Simulation summary

Calculations on orthorhombic Zr2CuAs [Amm2] with DFT (r2SCAN) yield a nearest-neighbour bond length d(Cu–As) of 2.44 Å and a nearest-neighbour bond length d(Zr–Cu) of 2.76 Å.

Calculations on NbNi4B2 [Cmmm] with DFT (r2SCAN) yield a ρ × λ (worst axis) of 8.49 ×10⁻¹⁶ Ω m² and a spin polarization P of the electric current of 1 %.

Calculations on tetragonal Ba2AgAu2 [P4/mbm] with DFT (r2SCAN) yield a dNN(Au–Au) of 2.91 Å, a nearest-neighbour bond length d(Ba–Au) of 3.24 Å and a nearest-neighbour bond length d(Ag–Au) of 3.33 Å.

Calculations on tetragonal LaAc(AsO4)2 [I-4m2] with DFT (r2SCAN) yield an average atomic basin volume of lanthanum from Bader analysis of 18.3 Å³, an average atomic basin volume of actinium from Bader analysis of 20.6 Å³, an average atomic basin volume of arsenic from Bader analysis of 7.8 Å³ and an average atomic basin volume of oxygen from Bader analysis of 16.5 Å³.

With r²SCAN+rVV10, we obtain for monoclinic Na3NpSb2Se6 [C2/m] a magnitude of the Np spin magnetic moment with spin-orbit coupling of 3.58 Bohr magnetons.

With r²SCAN+rVV10, we obtain for Ir3Te8 [R-3] an Ir-5d N(EF) per eV per Ir atom of 0.40, a Te-5s N(EF) per eV per Te atom of 0.030 and a Te-5p N(EF) per eV per Te atom of 0.22.

With DFT (r2SCAN), we obtain for cubic Fr2TlGaF6 [Fm-3m] an energy above hull (E_hull) of 0.0 meV atom⁻¹, a ρ of 7.02 g/cm^3 and a DFT+SOC formation energy of -2.791 eV/atom.

Calculations on rhombohedral Cs2RbAg3Bi2 [R-3m] with r²SCAN+rVV10 shifted to the HSE06 gap yield a long-wavelength refractive index of 2.87, an electronic part of the relative permittivity (εel) of 8.24, a real part of the complex refractive index at 589 nm of 4.38, a Δn (long-wavelength limit) of 0.161, a birefringence Δn at 589 nm of 0.881 and a direct absorption onset at α = 1 μm⁻¹ of 2.04 eV.

With DFT (r2SCAN), we obtain for tetragonal NiRh2Ir [I4/mmm] a normalized volume derivative of the magnetic moment, (V/M)(dM/dV) of 4.62 and an incompressibility K of 281 GPa.

Calculations on orthorhombic CrMoO4 [Cmmm] with hybrid DFT (HSE06) yield a calculated smallest direct gap of 1.34 eV.

Calculations on tetragonal Fr2NiO2 [I4/mmm] with r²SCAN+U+rVV10 yield a V/N of 27.0 Å³ per atom.

Calculations on hexagonal NaHg2 [P6/mmm] with DFT (r2SCAN) yield an average atomic basin volume of sodium from Bader analysis of 10.1 Å³ and an average atomic basin volume of mercury from Bader analysis of 31.4 Å³.

With r²SCAN+U+rVV10, we obtain for hexagonal (NH4)2MnF6 [P63mc] an electron occupation of the 2p subshell per fluorine atom of 5.6 and an occupied F 2p band centre relative to the VBM of -1.55 eV.

With r²SCAN+SOC, we obtain for trigonal KFeAlH6 [P312] a r2SCAN+SOC band gap of 1.72 eV.

Calculations on BaMgCu2 [R-3m] with DFT (r2SCAN) yield a λ at the reflectance dip of 390 nm and a R at the reflectance dip of 39 %.

Calculations on hexagonal RhIrZn4Ge2 [P-6m2] with DFT (r2SCAN) yield an electron occupation of the 4s subshell per germanium atom of 1.5, a germanium 4s band centre (filled states only, Fermi level at zero) of -9.50 eV, an electron occupation of the 4p subshell per germanium atom of 3.3 and a germanium 4p band centre (filled states only, Fermi level at zero) of -4.10 eV.

With r²SCAN+rVV10, we obtain for monoclinic (H3O)2ZrF6 [C2/c] an avg. Bader charge (Zr) of 2.89 e, an avg. Bader charge (O) of -1.27 e, an avg. Bader charge (H) of 0.70 e and an avg. Bader charge (F) of -0.76 e.

With hybrid DFT (HSE06), we obtain for monoclinic Cs2Ac2PuO6 [C2/m] a calculated smallest direct gap of 3.21 eV.

Calculations on monoclinic La4Sb2N2S [C2/m] with hybrid DFT (HSE06) yield a calculated energy band gap of 0.00 eV.

Calculations on pararammelsbergite (NiAs2) with DFT (r2SCAN) yield a ρ × λ (worst axis) of 64.5 ×10⁻¹⁶ Ω m².

Calculations on hexagonal Ba2RhNbO6 [P63/mmc] with DFT (r2SCAN) yield a calculated energy band gap of 1.97 eV.

Calculations on cubic Sc6Rh7Al16 [Fm-3m] with DFT (r2SCAN) yield an avg. Bader charge (Sc) of 1.43 e, an avg. Bader charge (Rh) of -4.37 e and an avg. Bader charge (Al) of 1.38 e.

Calculations on monoclinic Na2NpSnSe4 [P2/m] with r²SCAN+rVV10 yield a separation of the two highest valence bands in the VBM spin channel of 0.07 eV.

With DFT (r2SCAN), we obtain for monoclinic SrCuIn [P21/m] an EFG tensor eigenvalue Vzz for Sr of 3.24 ×10²¹ V/m², an asymmetry parameter of the electric field gradient at Sr of 0.62, a Sr quadrupolar coupling constant CQ (absolute value) of 23.9 MHz, a highest nuclear quadrupole resonance frequency of strontium of 3.85 MHz, an EFG tensor eigenvalue Vzz for Cu of 5.48 ×10²¹ V/m² and an asymmetry parameter of the electric field gradient at Cu of 0.08.

With DFT (r2SCAN), we obtain for Mn3Rh [Immm] a formation energy of -0.32 eV/atom.

Calculations on trigonal BaLaPd2Zn2 [P-3m1] with DFT (r2SCAN) yield an electron occupation of the 4d subshell per palladium atom of 9.5, a palladium 4d band centre (filled states only, Fermi level at zero) of -3.08 eV, an electron occupation of the 3d subshell per zinc atom of 10 and a zinc 3d band centre (filled states only, Fermi level at zero) of -7.45 eV.

Calculations on cubic Ba2NiReO6 [Fm-3m] with r²SCAN+U yield an avg. Bader charge (Ba) of 1.60 e, an avg. Bader charge (Ni) of 1.39 e, an avg. Bader charge (Re) of 2.77 e and an avg. Bader charge (O) of -1.23 e.

Calculations on hexagonal WNiP2 [P63/mmc] with DFT (r2SCAN) yield a second-order elastic constant C11 of 335 GPa, a second-order elastic constant C12 of 131 GPa, a second-order elastic constant C13 of 136 GPa, a second-order elastic constant C33 of 375 GPa and a second-order elastic constant C44 of 151 GPa.

Calculations on rhombohedral NaCu(CO3)2 [R-3] with DFT (r2SCAN) yield an ab-plane effective electron mass of 8.7 m_0 and a conduction-band effective mass along c of 36 m_0.

With DFT (r2SCAN), we obtain for tetragonal Cu2Ag5 [I4/mmm] an Im ε_inter at ħω = 0.5 eV of 17, an Im ε_inter at ħω = 0.75 eV of 5.9, an Im ε_inter at ħω = 1 eV of 2.0, an Im ε_inter at ħω = 1.25 eV of 0.93, an Im ε_inter at ħω = 1.5 eV of 0.51 and an Im ε_inter at ħω = 2 eV of 1.0.

With DFT (r2SCAN), we obtain for tetragonal YbTcRhSi2 [I-4m2] a V/N of 16.8 Å³ per atom.

Calculations on Fr4RbBr5 [Immm] with r²SCAN+rVV10 yield a VB1–VB2 splitting of 0.00 eV.